Simulation summary

γ-Si₃N₄ in Fd3̄m, #227; DFT-LDA; energy relative to the P31c structure: 66.77 meV/atom